DFT results

Formula; Symmetry; System; Functional; Remark; Site energy E_site for a position adjacent to 1 C and offset 11.0 Å from the middle of the fault toward the anion-polar face [eV]
SiC; F4̄3m; H in an interstitial site at the intrinsic (111) stacking fault, net charge +1, measured from its minimum-energy bulk position on whichever side of the polar fault is lower in energy; r²SCAN (VASP); "not checked against measurements; uncertain by about 0.01 eV from the potential step across the fault"; 0.245